First-principles data

We ran HSE06 on r2SCAN geometries on a Zn atom (bonded to 4 O; 3.70 Å from the defect) at an O vacancy holding one H (charge -1; as H on metal; the missing O was bonded to 1 Ga and 2 Zn; nearest metals Zn at 1.6 Å, Ga at 1.7 Å, Zn at 2.1 Å, Zn at 2.8 Å and Zn at 3.7 Å) in low-density a-InGaZnO₄ (ρ = 5.24 g/cm³) (remark: such values missed their lab check; a learned potential made the glass; it may ionize in a larger cell; metals trap two of the electrons, and in HSE06 such forms are almost never as stable as charge +1) and found that its C_Q(⁶⁷Zn) is 24.5 MHz.